| formula | space group | case | theory | remark | result |
|---|---|---|---|---|---|
| Ga7AlSe6S2 | P3m1 | neutral Ga vacancy (site 4 of 7), 48-atom cell, from the pure elements | PET-OMAD-S+D3(BJ) (machine-learned potential) | - | formation energy 2.4 eV |
| Ca2 Cu1 Mg2 Se5 | Imm2 | - | DFT (r2SCAN) | - | mean distance from Ca to its 6 nearest neighbours 2.880 Å |
| ordered RuGe<sub>0.5</sub>Sn<sub>0.5</sub> (110) | P4/mmm | 8.7 Å film | rVV10 | - | density of states within about 0.2 eV of the Fermi level 0.633 states/eV per atom |
| As4 Ca1 Rh6 | P-6m2 | neutral hydrogen at an interstitial site (H<sub>i</sub>), 33-atom cell, from the pure elements | r2SCAN+D3(BJ)-ATM | - | formation energy 0.6 eV |
| H1 La1 S2 | P2<sub>1</sub>/m | - | hybrid DFT (HSE06) | - | calculated smallest direct gap 3.282 eV |
| CaTi2O4 | Cmcm | Ag substituting for Ca, 1 in 6 | MS-B86bl | - | density of states within about 0.4 eV of the Fermi level 0.382 states/eV per atom |
| Sr3TiO5 | I4/mcm | - | hybrid DFT (HSE06) | - | calculated widest gap near the Fermi level 4.711 eV; calculated gap between filled and empty levels 4.711 eV |
| GeSiO4 | Cm | B substituting for Ge, 25% B | DFT (PBEsol) | - | net spin moment of the cell 1 μB; largest spin moment on one atom 0.222 μB |
| Cu2 Na2 S4 Zr1 (010) | C2/m | 5.5 Å film | PBEsol+U | doubtful: it includes the strain energy of another functional's geometry | surface energy 0.8 J/m2 |
| BaSrNiBiO6 | I-4m2 | - | PET-OMAD-S (machine-learned potential) | - | energy of mixing from Ba2NiBiO6 and Sr2NiBiO6 in the Fm-3m structure 5.470 meV/atom |
| Ag1 Cu3 (100) | P4/nmm | 5.5 Å film | SG4 | doubtful: it includes the strain energy of another functional's geometry | surface energy 1.6 J/m2 |
| La2 O1 Se2 (100) | Cmc2<sub>1</sub> | 8.3 Å film | DFT (r2SCAN) | - | surface energy 0.8 J/m2 |
| Ba2 In4 Sn1 Zn3 | P-4m2 | - | r2SCAN+SOC | - | density of states within about 0.4 eV of the Fermi level 0.350 states/eV per atom |
| RbKAg2Te2 | P-3m1 | (11-20) surface, 7.1 Å film | WC | - | ionization potential 4.2 eV |
| Ba1 Cu1 I1 O6 | P312 | sulfur on the oxygen site (SO), 4.17% S | DFT (PBEsol) | - | net spin moment of the cell 8 μB; largest spin moment on one atom 0.907 μB |
| Cr5 V1 | Cmmm | - | MACE-MPA-0 (machine-learned potential) | without LO-TO splitting | highest zone-center phonon 331 cm-1 |
| Al2 Co1 Ta1 | P4/mmm | - | DFT (r2SCAN) | - | formation energy -0.4 eV/atom |
| Ga1 Mg1 Zn1 | C2/m | - | DFT (r2SCAN) | - | volume 17 Å³/atom |
| Pt3 Sn1 Sr2 | R-3m | potassium on the strontium site (KSr), 1 in 8 | DFT (PBEsol) | - | substitution energy 1.4 eV |
| Pt2 Sn3 | P6<sub>3</sub>/mmc | gallium on the tin site (GaSn) (10-fold site), 16.7% Ga | DFT (PBEsol) | - | density of states within about 0.4 eV of the Fermi level 0.311 states/eV per atom |
| CsRbO | R3m | - | DFT (LDA) | - | electron effective mass 0.34 m_e |
| As1 Bi1 Na2 Rb4 | C2/m | - | hybrid DFT (HSE06) | doubtful: it includes the strain energy of another functional's geometry | energy of mixing from Rb2NaBi and Rb2NaAs in the P63/mmc structure 9.827 meV/atom |
| ordered ZrS<sub>0.4</sub>Se<sub>1.6</sub> | C2/m | neutral selenium-site vacancy (VSe) (site 4 of 4), 30-atom cell | HSE06+D3(BJ) | doubtful: the moment doesn't fit the electron count, so bands are partly filled on this k-mesh | calculated widest gap near the Fermi level 0.660 eV; calculated gap between filled and empty levels 0.000 eV; net spin moment of the cell 1 μB; largest spin moment on one atom 0.312 μB |
| Mg1 N2 Zr1 (100) | Pnma | 9.6 Å film | HISS | - | ionization potential 5.1 eV |